cubic indium(III) phosphide (F-43m, #216), V_In-V_P, charge 0, atom: P with 4 In at 2.52 to 2.61 Å, 4.2 Å from the defect
functional: r2SCAN
ground-state Bader charge of P: -0.82 e
Bader charge difference Δq of P (defective minus pristine crystal): 0.00 e